DFT results

Calculations on Sc2Ti2Cu8In3Ga [I4/mmm] with PBEsol yield a ΔHf of -0.11 eV atom⁻¹.

Calculations on FrMnF3 [Pm-3m] with r2SCAN yield a largest single-site spin moment (m_max) of 4.471 μB.

With PBEsol+DMFT, we obtain for γ2-Mn5Al8 a largest long-lived d-shell local moment in the paramagnetic state of 2.330 μB and a largest instantaneous d-electron local moment of 2.860 μB.

With MACE-MPA-0 (machine-learned potential), we obtain for the Cd5HgTe6 (100) surface [C2, monoclinic] (6.9-Å-thick slab) a surface energy of 0.18 J/m².

With HSE06, we obtain for the Mg3BN3 (110) surface [P4/mmm, tetragonal] (10.9-Å-thick slab) a surface energy of 0.76 J/m².

Calculations on AgInS2 [Pna21] with MACE-MPA-0 (machine-learned potential) yield a ΔHf of -0.44 eV atom⁻¹.

With PBEsol, we obtain for the Fe3Co2Pt4Ni (110) surface [Pmm2, orthorhombic] (6.4-Å-thick slab) a net spin moment of 1.47 μ_B/atom.

Calculations on the point defect Mn_Cd in chalcopyrite CdSnAs2 (1/8 substitution) with PBEsol yield a computed energy gap between occupied and unoccupied states of 0.000 eV.

With HSE06, we obtain for the Sc5Ni4Zn (101) surface [P4/mmm, tetragonal] (12.4-Å-thick slab) a computed band gap of 0.00 eV.

Calculations on a (11-20) film of KZrTe2 (about 8 Å thick (on the ordered crystal's own axes), with Cs for the outermost K) with BEEF-vdW yield a work function Φ of 3.20 eV.

With LDA, we obtain for a neutral Zr interstitial in Zr4AlC3 [P63/mmc] (48-atom cell) a D(E) averaged from about 0.4 eV below to about 0.4 eV above EF of 0.258 states/eV per atom.

With SevenNet-l3i5+D3(BJ) (machine-learned potential), we obtain for Cs2AgAuF6 [I4/mmm, tetragonal] a bulk modulus K of 20 GPa.

Calculations on In2AlPAs2 [I-4m2, tetragonal] with PET-OMAD-S (machine-learned potential) yield a bulk modulus K of 62 GPa.

Calculations on the L12 MnPt3 (311) surface [Pm-3m, cubic] (7.0-Å-thick slab) with HSE06 yield a computed band gap of 0.00 eV.

Calculations on the point defect Pd_Rh (site 4 of 4) in W2Rh9Zn [P4/mmm, tetragonal] (with 11.1% palladium) with optB86b-vdW yield a D(E) averaged from about 0.4 eV below to about 0.4 eV above EF of 0.788 states/eV per atom.

With r2SCAN, we obtain for the (001) surface of YRu4P2 [P42/mnm] (3.7 Å film) a mean distance to the closest neighbouring atom of 2.347 Å, a separation of the film's two opposite outermost atomic planes of 2.066 Å and a smallest interatomic separation of 2.259 Å.

Calculations on the point defect Si_Al (site 1 of 2) in W3Mo3Al2 [Pmm2, orthorhombic] (1/8 substitution) with PBEsol yield a substitution energy of -0.39 eV.

Calculations on the point defect La_Ca× in CaLa2Te3 [P-3m1, trigonal] (24-atom host supercell, chemical potentials taken from the elemental phases) with r²SCAN+SOC yield an E_f of 0.20 eV.

With optB88-vdW, we obtain for the (10-10) surface of Rb2AuCl [R-3m] (6.8 Å film) a computed min. direct gap of 1.414 eV.

With r²SCAN+rVV10, we obtain for the point defect V_O× (site 2 of 4) in La3CuO6 [Cmc2_1, orthorhombic] (40-atom host supercell, chemical potentials taken from the elemental phases) (remark: doubtful: it includes the strain energy of another functional's geometry) an E_f of 1.20 eV.

Calculations on Y3Ag3Si2Ge [P-62m, hexagonal] with PBEsol yield a D(E) averaged from about 0.2 eV below to about 0.2 eV above EF of 0.166 states/eV per atom.

With r2SCAN, we obtain for the point defect V_Hf× in HfSiO4 [I4_1/amd, tetragonal] (36-atom host supercell, chemical potentials taken from the elemental phases) an E_f of 19.57 eV.

With HSE06, we obtain for the Ti2TaW2Mo4 (100) surface [C2/m, monoclinic] (19.1-Å-thick slab) (remark: doubtful: it includes the strain energy of another functional's geometry) a surface energy of 3.26 J/m².

With SOGGA, we obtain for the point defect Mo_Nb in LiNbO2 [R3m, rhombohedral] (1/13 substitution) a total spin magnetic moment of the cell of 0.997 μB and a largest single-site spin moment (m_max) of 0.268 μB.

Calculations on HfPdAgAl [F-43m, cubic] with r2SCAN yield a cell volume per atom of 16.9 Å^3/atom.

Calculations on BaAgHgGa3 [P6_3/mmc, hexagonal] with PET-MAD-S 1.6 (machine-learned potential) yield a bulk modulus K of 51 GPa.

With OFR2, we obtain for a neutral Al vacancy (next to 10 Al) in LaPdAl11 [P-1] (26-atom cell, from the pure elements) (remark: doubtful: it includes the strain energy of another functional's geometry) an E_f of 0.29 eV.

Calculations on the PbSn5Te6 (010) surface [C2/m, monoclinic] (13.4-Å-thick slab) with SCAN+rVV10 (remark: doubtful: it includes the strain energy of another functional's geometry) yield a surface energy of 0.35 J/m².

With BEEF-vdW, we obtain for NiAgAl3 [R3m] a D(E) averaged from about 0.2 eV below to about 0.2 eV above EF of 0.450 states/eV per atom.

Calculations on the Pd2P (010) surface [Cmc2_1, orthorhombic] (8.3-Å-thick slab) with PBEsol yield a mean distance to the closest neighbouring atom of 2.354 Å, a separation of the film's two opposite outermost atomic planes of 6.084 Å and a smallest interatomic separation of 2.313 Å.

Calculations on the point defect N_i× in Pd15CuIn4 [P4/mmm, tetragonal] (periodic cell with 40 atoms) with r2SCAN yield a D(E) averaged from about 0.4 eV below to about 0.4 eV above EF of 0.697 states/eV per atom.

Calculations on LaPdMnGe2 [I-4m2] with SevenNet-l3i5 (machine-learned potential) yield a cell volume per atom of 19.3 Å^3/atom.